First-principles data

tetragonal ordered BaS₀.₅Te₀.₅ (P4/mmm)
functional: DFT-PBEsol
lowest zone-centre optic mode frequency (negative when imaginary): 41.65 cm^-1

orthorhombic B₄VZr₂ (Immm), -2.4% biaxial strain in the (001) plane
functional: DFT-r2SCAN
lowest zone-centre optic mode frequency (negative when imaginary): 176.2 cm^-1

AlAgZn (P-6m2), on the lattice of MgAgZn
functional: DFT-HSE06
lowest zone-centre optic mode frequency (negative when imaginary): -35.89 cm^-1

rhombohedral IrLiS₂ (R3̄m)
functional: MACE-MPA-0 (machine-learned potential)
lowest zone-centre optic mode frequency (negative when imaginary): 98.79 cm^-1